Computed values

Task: estimate the r²SCAN result for F on N's site in wurtzite GaN [P63mc] (charge +2, C3v symmetry).
Answer: mean distance from F to 4 Ga neighbours (for the defect's F, 72-site cell, one k-point) 2.205 Å and net spin moment 0 μB